First-principles data

1. fluorinated β-Ga2O3(010), with 11.6 F per nm², top Ga atom (originally bonded to 3 F and 2 O) carrying 1 NMe2 (the surface has 1 F fewer), 1.37 nm² cell: r2SCAN+rVV10 (remark: the surface is metastable, as it has a lower form) q_Bader(Ga) 1.98 e, Σq_Bader over the ligands -0.35 e, distance the Ga atom is displaced outwards 0.04 Å, shortest bond length between the Ga atom and the surface 1.86 Å, Nb(Ga–surface), remaining 4
2. GaF3(01-12) with one added GaF3 unit, added Ga atom (originally bonded to 6 F) carrying 2 Cl (the surface has 2 F fewer), in-plane supercell area: 2.01 nm2: r2SCAN+rVV10 q_Bader(Ga) 1.94 e, Σq_Bader over the ligands -1.04 e, distance the Ga atom is displaced outwards 0.21 Å, shortest bond length between the Ga atom and the surface 1.90 Å, Nb(Ga–surface), remaining 3